First-principles data

With DFT (LDA), we obtain for antifluorite potassium oxide [No. 225] (-0.8% [111] uniaxial strain) an energy relative to the unstrained cell of 0.118 meV/atom and a uniaxial stress, positive in tension of -0.237 GPa.